Computed values

[rev-vdW-DF2] OH-terminated amorphous SiO2 (4.1 OH nm⁻²), band of the rock of CH3 bonded to N (the 3rd highest in wavenumber of 3 such; 2 modes per cell) at the reacting site before the step O-H* + (O)2Hf(C5H5)(NMe2)* → (O)3Hf(C5H5)* + HNMe2 (earlier: HfCp(NMe2)3 binds at O-H and loses NMe2 as HNMe2, then the grafted group loses NMe2 as HNMe2 to another O-H), simulation cell of 1.5 nm² (remark: such values missed their lab check in r2SCAN+rVV10; one small patch, and a learned potential made the glass): harmonic vibrational frequency (intensity-weighted average) = 1044 cm-1